r2SCAN on r2SCAN+rVV10 geometries gives intact adsorbed EtOH on Ru(0001) surface with a 1/4 ML p(2×2) oxygen adlayer in hcp hollow sites (coverage 0.99 per nm²) a work function of the adsorbate-covered surface of 4.29 eV.

r2SCAN on r2SCAN+rVV10 geometries gives reacted Mo(CO)6 (split into C5MoO5 (on Ir and O) and CO (on Ir)) on Ir(111)-(2×2) with 0.25 ML of O in fcc sites (coverage 0.98 per nm²) (remark: other products may be lower) a work function of the adsorbate-covered surface of 5.81 eV.

r2SCAN on r2SCAN+rVV10 geometries predicts that the adsorbed product of the step MoCl3* → MoCl2* + Cl* (earlier: MoCl5 dissociates at its bond to Cl, then the fragment gives Cl to the face) on adsorbate-free W (110) facet (coverage 0.88 per nm²) (remark: one Cl had left the Mo atom beforehand, which the equation doesn't show; the product may have lower forms) has a work function of the adsorbate-covered surface of 4.16 eV.

r2SCAN on r2SCAN+rVV10 geometries gives intact adsorbed PH3 on clean TiN(100) slab (coverage 0.86 per nm²) a work function of the adsorbate-covered surface of 2.41 eV.

r2SCAN on r2SCAN+rVV10 geometries gives intact adsorbed SiH3 on adsorbate-free Cu (111) facet (coverage 1.14 per nm²) a work function of the adsorbate-covered surface of 4.74 eV.

r2SCAN on r2SCAN+rVV10 geometries predicts that reacted ZnMe2 (split into CH3Zn (on Al and Ni) and CH3 (on Al and Ni)) on clean NiAl(110) slab (coverage 1.08 per nm²) (remark: other products may be lower) has a work function of the adsorbate-covered surface of 4.58 eV.

r2SCAN on r2SCAN+rVV10 geometries gives intact adsorbed SiH2I2 on bare (001) surface of C54-TiSi2 (coverage 0.64 per nm²) (remark: the thin slab distorts; the surface is metastable, as it has a lower form; at best metastable, as a reacted form is lower) a work function of the adsorbate-covered surface of 3.40 eV.

r2SCAN on r2SCAN+rVV10 geometries predicts that intact adsorbed CpH on CoSi2(111) (bare, Si-Co-Si termination) (coverage 0.91 per nm²) has a work function of the adsorbate-covered surface of 4.41 eV.

r2SCAN on r2SCAN+rVV10 geometries gives intact adsorbed SiMe3(NMe2) on clean RuAl(110) slab (coverage 1.00 per nm²) a work function of the adsorbate-covered surface of 3.52 eV.

r2SCAN on r2SCAN+rVV10 geometries predicts that intact adsorbed SiMe3(NHSiMe3) on adsorbate-free Mo (110) facet (coverage 0.89 per nm²) has a work function of the adsorbate-covered surface of 3.27 eV.

r2SCAN on r2SCAN+rVV10 geometries gives intact adsorbed HfCp(NMe2)3 on adsorbate-free Rh (111) facet (coverage 1.01 per nm²) a work function of the adsorbate-covered surface of 3.22 eV.

r2SCAN on r2SCAN+rVV10 geometries predicts that reacted MoCl5 (split into Cl4Mo (on Co) and Cl (on Co)) on bare Co(0001) (coverage 1.19 per nm²) (remark: other products may be lower) has a work function of the adsorbate-covered surface of 5.04 eV.